{"compound": "BaSrAlNbO6", "space_group": "#216", "method": "LDA", "remark": "doubtful", "average electron effective mass [m_0]": 0.85}
{"compound": "InGeAsS", "space_group": "#156", "method": "mBEEF", "average electron effective mass [m_0]": 0.15}